Calculated properties

one Au atom on free-standing monolayer 1H-MoTe2 with one Mo vacancy by r2SCAN+rVV10 (remark: not checked against measurements; a trap on the path costs more to leave; leaving the opening costs more) => barrier to pass through the sheet from where it lands 0.55 eV
4H-silicon carbide, Pd at the Si position, on the hexagonal site of Si, net spin 2 μB at charge 0 and 3 μB at charge -1 by DD-r2SCAN + one-dimensional multiphonon theory with HSE06 coupling (remark: other routes probably dominate; such values missed their lab check badly, and real capture can be far faster) => direct multiphonon capture cross-section at 300 K (electron capture at charge 0) 1.3e-24 cm²